Computed values

RuBa₂NaO₆, (110) slab, ≈12 Å thick, O → S substitution at the outermost O sites / r2SCAN meta-GGA / density of states within about 0.2 eV of the Fermi level: 0.466 states/eV per atom / spin polarisation near the Fermi level: 99.75 % / largest spin moment on one atom: 1.395 μB